DFT results

When CuI (F-43m) is measured, the band gap is 3.1 eV (approximate value). CuI (P-3m1) was studied in r2SCAN+D3(BJ), where its calculated smallest valence-to-conduction band gap at the same k-point equals 2.144 eV.
ordered In0.5Al0.5Cl3 (C2) (biaxial ε∥ = +1%, (001) plane) was studied in HSE06+BSE, where its binding energy of the lowest Q = 0 exciton equals 1.314 eV, its first bright exciton energy EX equals 4.197 eV and its BSE refractive index at 589 nm equals 1.940.
Within MS-B86bl, HfZrS2Se2 (C2/m) (remark: doubtful: it includes the strain energy of another functional's geometry) is found to have an E_f of -1.42 eV per atom.
Rb2K2BeAs2 (R-3m) was studied in PET-MAD-S 1.6 (machine-learned potential), where its E_f equals -0.55 eV per atom.
Within SevenNet-l3i5+D3(BJ) (machine-learned potential), Ca2Cu4Te3Se (Cm) is found to have an atomic volume of 21.9 A^3/atom.
Within GGA-PBEsol, SrRuIrAs2 (I-4m2) (remark: without LO-TO splitting) is found to have a highest phonon wavenumber at q = 0 (without LO–TO splitting) of 261 cm-1.
Within LDA, TiGaN2 (P4/mmm) (remark: doubtful: the cell and its end members may not have kept one structure) is found to have a ΔH_mix relative to GaN (Fm-3m) and TiN (Fm-3m) of 164.2 meV/atom.
CaNa2S2 (P-3m1) was studied in r2SCAN+D3(BJ), where its atomic volume equals 22.1 A^3/atom.